Calculated properties

Formula & System & Theory & Remark & Shortest Ge–Ge bond [Å] & d$_{max}$(Ge–Ge) [Å] & Surface–adsorbate Ge–As bond length [Å] \\
\hline
bare Ge(100), with buckled dimers (p(2×2)) & surface Ge atom (bonded to 3 Ge, and to As of the adsorbate; 0.7 Å below the adsorbate-free surface's top heavy atom) beside intact adsorbed AsH3, coverage 0.78 per nm² & r²SCAN+rVV10 & at best metastable, as a reacted form is lower & 2.47 & 2.59 & 2.53 \\